First-principles data

## triclinic SnSeCl (space group P-1, no. 2), 119Sn Mössbauer effect
r2SCAN+rVV10 results
mean isomer shift against CaSnO3 or SnO2: 2.64 mm/s

## Ba2NiPd3Sn4 (space group P-4m2), 119Sn Mössbauer spectrum
r2SCAN results
mean isomer shift against CaSnO3 or SnO2: 1.94 mm/s

## monoclinic Sn3TeSeS (space group P2_1/m, no. 11), 119Sn Mössbauer effect
r2SCAN+rVV10 results
mean isomer shift against CaSnO3 or SnO2: 3.29 mm/s

## tetragonal Ba2InGa3Sn4 (space group P-4m2, no. 115), 119Sn Mössbauer effect
r2SCAN results
mean isomer shift against CaSnO3 or SnO2: 2.18 mm/s

## monoclinic BaSn2Bi (space group Cm, no. 8), 119Sn Mössbauer effect
r2SCAN+rVV10 results
mean isomer shift against CaSnO3 or SnO2: 2.52 mm/s

## tetragonal YPdSn2 (space group P4/nmm, no. 129), 119Sn Mössbauer effect
r2SCAN results
mean isomer shift against CaSnO3 or SnO2: 2.10 mm/s

## orthorhombic Mg2Sn5 (space group Pmmn, no. 59), 119Sn Mössbauer effect
r2SCAN results
mean isomer shift against CaSnO3 or SnO2: 2.55 mm/s

## La2Pt3AlSn4 (space group P-4m2), 119Sn Mössbauer spectrum
r2SCAN results
mean isomer shift against CaSnO3 or SnO2: 1.62 mm/s